DFT results

At the HSE06 hybrid DFT level, the Ge_Se defect in tetragonal ordered Mg0.5Zn0.5Se (P-4m2, no. 115) (alloy with an ordered atomic arrangement) (remark: this charge state isn't settled) shows a nearest-neighbour Ge–Se distance, charge state +4 of 2.54 Å, an off-centre displacement of the Ge atom at charge +4 of 2.15 Å, a nearest-neighbour Ge–Zn distance, charge state +2 of 2.39 Å, an off-centre displacement of the Ge atom at charge +2 of 1.75 Å, a nearest-neighbour Ge–Zn distance, charge state +1 of 2.66 Å and an off-centre displacement of the Ge atom at charge +1 of 0.16 Å.